Calculated properties

TaNbAsN in Cm | DFT-r2SCAN | mean distance from the N site to its 6 nearest neighbours: 2.300 Å
Ta2Nb4As3N3 in Cm | DFT-r2SCAN | mean distance from the N site to its 6 nearest neighbours: 2.333 Å